First-principles data

[r²SCAN] amorphous HfO2 with one added Zr atom, charge state 0, ground-state site in each structural model, averaged over models (remark: not checked against measurements; a learned potential made the glass; charge or spin leaves the guest in some cells; the glass settled further in some cells): formation energy in the Zr-rich limit (bulk Zr reference) = 1.05 eV, solution energy relative to a free Zr atom = -4.62 eV
[r²SCAN] amorphous indium gallium zinc oxide with an atomic ratio of In:Ga:Zn = 3:2:1, O atom (bonded to 2 In and 1 Ga; 3.94 Å from the defect) at interstitial H (charge -1; as a hydroxyl; nearest metals Ga at 2.3 Å, Ga at 2.5 Å, In at 2.6 Å, In at 3.1 Å and In at 3.2 Å) (remark: not checked against measurements; a learned potential made the glass; metals trap two of the electrons, and in HSE06 such forms are almost never as stable as charge +1; includes a lasting rearrangement of the glass; without the cell's charged background, about 0.2 eV higher per unit of positive charge; with the core hole its sign may differ): O 1s binding energy shift in the initial-state approximation, relative to the O mean in the pristine film = -0.04 eV, initial-state oxygen 1s core-electron binding energy minus that of the same atom without the defect = 0.01 eV
[harmonic transition-state theory on rev-vdW-DF2] reaction NH* + O* → OH* + N* on Al/Cu-terminated η2-CuAl(001) (axes b < c < a) (remark: this method missed its lab check on barriers): log10 of the forward rate coefficient in s⁻¹ per surface site at 200 °C, for unit coverages of the reactants = -1.4, log10 of the forward rate coefficient in s⁻¹ per surface site at 300 °C, for unit coverages of the reactants = 1.0, log10 of the forward rate coefficient in s⁻¹ per surface site at 400 °C, for unit coverages of the reactants = 2.7, base-10 logarithm of the per-site reverse rate constant in s⁻¹ at 300 °C and unit coverages = 6.2
[HSE06 ΔSCF on r²SCAN geometries] amorphous Ga-Zn mixed oxide with a molar Ga-to-Zn ratio of 5:1, O atom (neighbours Ga at 1.83 Å (which has 4 O), Ga at 1.92 Å (5 O), Ga at 2.05 Å (5 O)), quenched structure 6, no defects (remark: not checked against measurements; a learned potential made the glass): O 1s core-level shift (CLS) from the mean O binding energy in the pristine film = -0.11 eV
[optB88-vdW//rev-vdW-DF2] reaction Cu(acac)* → Cu* + acac* on Al/Cu-terminated θ-CuAl2(101), acac: acetylacetonate (remark: the same calculation in rev-vdW-DF2 missed its lab check; the surface itself rearranges; no saddle, as the path falls straight to the products; the top lies below the separated reactants or products): ΔE_max of the proposed path vs. adsorbed reactant = -0.10 eV
[r²SCAN molecular dynamics] bare Si0.5Ge0.5(100), with buckled dimers (p(2×2)), one impact of a neutral 35 eV Ar atom, incident along the normal, aimed at a point 0.1 Å from the highest atom, which is Ge, on a line that passes 0.09 Å from Ge at the top and 1.84 Å from Ge 1.7 Å below the top, slab at 0 K, depths below the host's highest atom, negative above it (remark: one trajectory, not a mean): lattice kinetic energy of the slab at time 85.1 fs = 18.51 eV, lattice kinetic energy of the slab at time 461.9 fs = 5.28 eV
[r²SCAN] diffusion of the Si vacancy along the coincidence interface of tetragonal MoSi2(110) with N-terminated WC-type TaN(0001), 4:9 coincidence cell, rotation angle 0.1°, TaN strained by 2.8% and 2.5% (remark: this method missed its lab check; an idealized interface): migration barrier in the easiest direction minus the bulk's, plus the segregation energy = -0.26 eV
[optB86b-vdW on r²SCAN geometries] ZrN (space group Fm-3m), Ga on N's site (remark: not checked against measurements): solution energy of Ga relative to bulk Ga and N2 = 6.61 eV
[RPBE on rescaled r²SCAN geometries] hexagonal Al3Ir (space group P6_3/mmc), freestanding (0001) thin film (t = 0.39 nm), 3-atomic-layer slab, Al-terminated on both sides, unrelaxed spacing of 1.32 Å to the subsurface Al/Ir layer, T = 300 K, transport along [1-100] (remark: not checked against measurements; very sensitive to the Fermi level; run without spin, though it may be magnetic): ballistic conductance normalised to width = 3.51 G₀/nm, area-specific ballistic conductance G_bal/A = 0.694 ×10¹⁵ S/m², ballistic conductance per unit area relative to bulk = 2.72, (σ/τ)/(σ/τ)_bulk at equal constant τ = 1.35
[r²SCAN] Si-I, pair made of F at an interstitial site and C at an interstitial site (F_{i}–C_{i}), total spin moment of 1 μB in the 0 charge state and 0 μB in the -1 charge state (remark: this method missed its lab check): charge-state transition level (0/1-) referenced to the VBM = 0.51 eV, charge-state transition level (0/1-) under the CBM = 0.27 eV
[HSE06] wurtzite AlN, Al-site Ag (AgAl), charge -1, spin 1/2, about C3v symmetry, nucleus: N with 4 Al at 1.88 to 1.91 Å, 2.9 Å from the atom with the most spin, mean of 3 alike: isotropic part of the nitrogen-14 hyperfine tensor = 2.46 MHz, ¹⁴N anisotropic hyperfine constant b (A∥ = a + 2b) = 1.07 MHz, quadrupolar coupling constant CQ for nitrogen-14 = 0.09 MHz, net spin within the atom's Voronoi cell = 0.018 electrons, net s-electron spin within the atom's projector augmented-wave sphere = 0.001 electrons, p-projected spin magnetization within the atom's PAW sphere = 0.013 electrons
[r²SCAN] Nb at the Mo(110)/TaN(0001) coincidence interface with N-terminated WC-type TaN, solute occupying the most open Mo site, one per 1.05 nm², surface cells matched 15:14, rotated by 0.4°, TaN strained 1.4% and -0.7% (remark: not checked against measurements; an idealized interface, with no sites tried inside the TaN): segregation energy ΔE_seg from a bulk Mo substitutional site (negative if bound) = 0.07 eV